r²SCAN+rVV10 run on GaN(0001) with three F for every four top Ga atoms, ligand transfer F* + AlCl(CH3)2 → CH3* + AlFCl(CH3), which hands CH3 to a top Ga atom (originally bonded to 3 N and 3 F), 1.40 nm² surface cell (remark: other bonds change too; the polar slab has an unscreened field) finished: length of the newly formed C-Ga bond in the product = 1.95 Å